Calculations on In5AsSb4 (space group R3m) with PET-OMat-S (machine-learned potential) yield an enthalpy of formation of -0.13 eV per atom.
Calculations on IrNi3Si4 (space group Pm) with DFT-PBEsol yield an enthalpy of formation of -0.63 eV per atom.
With DFT-PBE, we obtain for BaSrZr2O6 (space group P4/mmm) an enthalpy of formation of -3.28 eV per atom.
With DFT (LDA), we obtain for SrMg4Hf (space group P-6m2) an enthalpy of formation of 0.18 eV per atom.
Calculations on ordered Mg0.5Zn0.5Se (space group R3m) with DFT-PBE yield an enthalpy of formation of -0.97 eV per atom.
Calculations on Au3Ag2In2Sn2 (space group Imm2) with DFT-PBEsol (remark: doubtful: it includes the strain energy of another functional's geometry) yield an enthalpy of formation of -0.11 eV per atom.
With DFT-PBEsol, we obtain for Nd2O2Te (space group P-3m1) an enthalpy of formation of -2.83 eV per atom.
Calculations on B32 LiCd with RPBE (remark: doubtful: it includes the strain energy of another functional's geometry) yield an enthalpy of formation of -0.25 eV per atom.
With TPSS, we obtain for MgLaInO4 (space group I4mm) (remark: doubtful: it includes the strain energy of another functional's geometry) an enthalpy of formation of -2.39 eV per atom.
Calculations on WTiSi (space group Cmcm) with MACE-MPA-0 (machine-learned potential) yield an enthalpy of formation of -0.17 eV per atom.
In experiments on SiO2 (α-quartz, P3121), the formation enthalpy is -911 kJ/mol, or -3.15 eV/atom (298 K). Calculations on SiO2 (space group Fddd) with MACE-MPA-0 (machine-learned potential) yield an enthalpy of formation of -2.96 eV per atom.
Measurements on SrTiO3 (Pm-3m) find a formation enthalpy of -1680.7 kJ/mol (298 K). With DFT-PBE, we obtain for tausonite (SrTiO3) an enthalpy of formation of -3.16 eV per atom.
With SevenNet-0 (machine-learned potential), we obtain for Hg2ZnSTe2 (space group Imm2) an enthalpy of formation of -0.28 eV per atom.
With DFT-PBEsol, we obtain for Hf2NbVO8 (space group Cmm2) an enthalpy of formation of -3.08 eV per atom.
Calculations on PbCuO2 (space group P4/mmm) with DFT-PBE (remark: doubtful: it includes the strain energy of another functional's geometry) yield an enthalpy of formation of -0.67 eV per atom.
With PET-MAD-S 1.6 (machine-learned potential), we obtain for Ga2NAs (space group P3m1) an enthalpy of formation of -0.20 eV per atom.